Computed values

crystal; symmetry; method; ρ [g/cm3]; formation energy with respect to competing phases [meV atom⁻¹]; DOS(E_F) [per eV per atom]
tetragonal TmZrSb; No. 139; r2SCAN; 8.57; -16; 0.92